When a Cl atom (bonded to Al, and to 2 Hf of the surface; Cl-Al 2.26 Å, Cl-surface Hf 2.63 to 3.06 Å) of intact adsorbed AlCl3 on bare monoclinic HfO2(001) (coverage 0.95 per nm²) is calculated with PBEsol ΔSCF on r2SCAN+rVV10 geometries (remark: its lab check passed, but had no case like this; the surface is metastable, as it has a lower form; at best metastable, as a reacted form is lower), the Cl 2p3/2 core ionization energy (relative to the vacuum level of the surface with no adsorbate, calibrated using one experimental peak) is 204.51 eV. We ran PBEsol ΔSCF on r2SCAN+rVV10 geometries on a Cl atom (in ClHSi; bonded to Si; accepting an H bond from O) of the adsorbed product of the step O-H* + O-SiHCl2* → (O)2SiHCl* + HCl (earlier: SiHCl3 binds at O-H and loses Cl as HCl) on (0001)-oriented α-Al2O3 with its surface hydroxylated to 15.3 bridging OH per nm² (coverage 0.73 per nm²) (remark: its lab check passed, but had no case like this; the product may have lower forms) and found that its Cl 2p3/2 core ionization energy (relative to the vacuum level of the surface with no adsorbate, calibrated using one experimental peak) is 203.09 eV. When a Cl atom (bonded to Si of the surface) of reacted GeCl4 (split into Cl3Ge (on Si) and Cl (on Si)) on Si(100)-(2×1), with one OH and one H on each dimer, and every OH on the same side of the row (coverage 0.85 per nm²) is calculated with PBEsol ΔSCF on r2SCAN+rVV10 geometries (remark: its lab check passed, but had no case like this; the surface is metastable, as it has a lower form; includes a rearrangement of the slab; other products may be lower), the Cl 2p3/2 core ionization energy (relative to the vacuum level of the surface with no adsorbate, calibrated using one experimental peak) is 203.65 eV. When a Cl atom (bonded to Ti of the surface; one of 2 alike) of intact adsorbed SOCl2 on bare (100) face of TiN (coverage 0.86 per nm²) is calculated with PBEsol ΔSCF on r2SCAN+rVV10 geometries (remark: its lab check passed, but had no case like this; partly dissociated, with a bond stretched by over 18%; at best metastable, as a reacted form is lower), the binding energy of the Cl 2p3/2 photoemission line (zero at the Fermi level, calibrated using one measured line) is 198.28 eV.